At the r²SCAN+rVV10 level, BaMg2In2 (space group I4/mmm) shows a mass per unit volume of 4.68 g/cc, an energy relative to the most stable decomposition products of -22 meV atom⁻¹, an E_coh of 2.64 eV atom⁻¹ and a density of states at the Fermi level of 0.43 per eV per atom.
At the Boltzmann transport with scattering in proportion to the density of states (r²SCAN's bands fitted to HSE06's, with spin-orbit coupling) level, tetragonal Al2SiTe (space group I-42d) (temperature: 600, bands: hse06, doping: 19) shows a thermoelectric power for 10¹⁹ electrons/cm³ at 600 K in the DOS scattering model of -324 μV/K and a Seebeck coefficient at 600 K and a hole concentration of 10¹⁹ cm⁻³ (scattering rate proportional to the DOS) of 263 μV/K.
At the a model fitted to full electron-phonon transport (PBEsol, on bands fitted to HSE06's, with spin-orbit coupling) level, CdZnTe2 (space group I-42d) (carriers: electrons) shows an n-type PF_max of 9.3 μW/(cm K²).
At the r²SCAN+U level, monoclinic CrNbO4 (space group C2/m) shows an E_form of -2.8 eV atom⁻¹.
At the r²SCAN+U+rVV10, without spin-orbit coupling, over all directions level, rhombohedral MgTiF6 (space group R-3) shows a CBM effective mass of 42.98 mₑ.
At the DFT (r2SCAN) level, rhombohedral ScGa(BO3)2 (space group R-3) (remark: without LO-TO splitting) shows a top zone-centre optical mode of 1240 cm-1.
At the the bands' velocities (r²SCAN, with PBEsol's spin-orbit correction) level, Hf3GeC (space group Cmcm) shows an unscreened plasma frequency (r2SCAN, spin-orbit corrected where applicable) of 4.02 eV.
Experimentally, Mg2SiO4 (forsterite, Pnma) has a thermal conductivity of 3.3 W/(m K) (ceramic). At the Boltzmann equation in PBEsol level, Mg2SiO4 (space group Fd-3m) (temperature: 300, grain: 20) shows a directionally averaged lattice thermal conductivity κl at 300 K from the phonon BTE with PBEsol force constants of 30.19 W m-1 K-1, a phonon thermal conductivity κph in the direction where it is lowest, from the Boltzmann equation with the PBEsol functional at 300 K of 30.19 W m-1 K-1, a PBEsol-BTE phonon thermal conductivity anisotropy factor (maximum/minimum) at T = 300 K of 1.00, a PBEsol-BTE average phonon linewidth normalized by frequency at 300 K of 0.88 %, a relative contribution of phonon coherences to the lattice thermal conductivity at 300 K (BTE, PBEsol) of 2.40 % and an orientation-averaged lattice thermal conductivity κ_lat including grain-boundary scattering (d = 20 nm, T = 300 K, PBEsol-BTE) of 9.94 W m-1 K-1.